First-principles data

LiBS2 (R3m) by PET-OMAD-S (machine-learned potential) → V/N 14.9 Å³/atom
zinc-blende magnesium sulfide by PET-OMAD-S (machine-learned potential) → formation enthalpy -1.42 eV/atom [experiment: MgS (niningerite, Fm-3m): formation enthalpy -348 kJ/mol, or -1.8 eV/atom (298.15 K)]
iron gallium boride Fe3GaB (No. 221), FM ordering by PW91 → V/N 11.3 Å³/atom
ordered AlAs0.5Sb0.5 (No. 160), biaxial ε_∥ = +1.6%, (10-10) plane by DFT-PBE (remark: without LO-TO splitting) → highest-frequency Γ mode without LO–TO splitting 334 cm-1
ZrW2TiSi4 (Pmm2), at 16 GPa by DFT-r2SCAN → calculated bandgap 0.00 eV
zirconium tin selenide Zr5Sn3Se (No. 193) by PET-OMAD-S (machine-learned potential) → V/N 21.0 Å³/atom
zirconium tantalum vanadium nitride ZrTa2VN4 (No. 65), external pressure of 3 GPa by WC → V/N 10.3 Å³/atom
CaMgAsBr (Pmm2) by r²SCANh → calculated bandgap 1.89 eV
GaAlAsSb (No. 24) by DFT-r2SCAN → hole eff. mass (directional harmonic avg.) 0.221 m₀, modulus of rigidity (Hill average) 38.83 GPa, aggregate Young's modulus Y (VRH) 96.71 GPa, Poisson's ratio ν_H in the Hill approximation 0.245, hardness (Vickers, empirical estimate) 5.863 GPa
LaYBr3Cl3 (No. 174), biaxial ε_∥ = +0.75%, (0001) plane by DFT-PBE → unit-cell edge length a 7.915 Å, cell length c 4.175 Å, volumetric mass density 4.207 g/cm^3, mean nearest-neighbour (NN) spacing 2.932 Å, shortest La–neighbor distance in the first coordination shell 3.042 Å, maximum first-shell La–neighbour separation r_max 3.142 Å
matlockite-type BaFCl (P4/nmm) by GLLB-SC → hole eff. mass (directional harmonic avg.) 1.804 m₀
rutile vanadium dioxide, ε_[100] = +3%, uniaxial by DFT-PBE → density of electronic states g(E) within roughly 0.2 eV on either side of the Fermi level 0.470 states/eV per atom, spin polarisation of the electronic states near the Fermi level 96.71 %, maximum spin magnetic moment on a single atom 1.176 Bohr magnetons